Within DFT-PBEsol, W3Co2Al3 (P-62m) is found to have an elastic constant C33 of 419.9 GPa, an elastic constant C44 of 97.26 GPa, a Poisson's ratio (Hill average) of 0.353, a longitudinal speed of sound in a polycrystal of 5.229 km/s, a transverse speed of sound in a polycrystal of 2.493 km/s and an elastic Debye temperature of 345.4 K. Within DFT-r2SCAN, Mg2CuAlS4 (I-42m, No. 121) (fixed Mg2CuAlSe4 cell) is found to have an elastic constant C33 of 63.38 GPa, an elastic constant C44 of 27.33 GPa, a Poisson's ratio (Hill average) of 0.234, a longitudinal speed of sound in a polycrystal of 5.115 km/s, a transverse speed of sound in a polycrystal of 3.014 km/s and an elastic Debye temperature of 345.5 K. Within DFT-PBEsol, NaScSn2O6 (R3, No. 146) is found to have an elastic constant C33 of 213.3 GPa, an elastic constant C44 of 73.44 GPa, a Poisson's ratio (Hill average) of 0.291, a longitudinal speed of sound in a polycrystal of 6.634 km/s, a transverse speed of sound in a polycrystal of 3.600 km/s and an elastic Debye temperature of 520.6 K. HfRh4Ag2Si (P4/mmm, No. 123) (fixed HfRh4Zn2Si cell) was studied in DFT-PBEsol, where its elastic constant C33 equals 317.2 GPa, its elastic constant C44 equals 124.6 GPa, its Poisson's ratio (Hill average) equals 0.398, its longitudinal speed of sound in a polycrystal equals 5.461 km/s, its transverse speed of sound in a polycrystal equals 2.245 km/s and its elastic Debye temperature equals 315.8 K. Within DFT-HSE06, W3Mo3Ni2 (P4mm, No. 99) is found to have an elastic constant C33 of 330.2 GPa, an elastic constant C44 of 152.1 GPa and a Poisson's ratio (Hill average) of 0.361. Within DFT-r2SCAN, YRh2GaSi (P4/nmm, No. 129) is found to have an elastic constant C33 of 194.9 GPa, an elastic constant C44 of 50.86 GPa, a Poisson's ratio (Hill average) of 0.371, a longitudinal speed of sound in a polycrystal of 5.277 km/s, a transverse speed of sound in a polycrystal of 2.390 km/s and an elastic Debye temperature of 312.5 K. MoPt7 (P-6m2, No. 187) was studied in HISS, where its elastic constant C33 equals 387.4 GPa, its elastic constant C44 equals 38.92 GPa, its Poisson's ratio (Hill average) equals 0.391, its longitudinal speed of sound in a polycrystal equals 4.377 km/s, its transverse speed of sound in a polycrystal equals 1.853 km/s and its elastic Debye temperature equals 253.0 K. Ta2Mo3 (I4/mmm, No. 139) was studied in DFT-r2SCAN, where its elastic constant C33 equals 425.8 GPa, its elastic constant C44 equals 77.69 GPa, its Poisson's ratio (Hill average) equals 0.324, its longitudinal speed of sound in a polycrystal equals 5.370 km/s, its transverse speed of sound in a polycrystal equals 2.741 km/s and its elastic Debye temperature equals 359.7 K.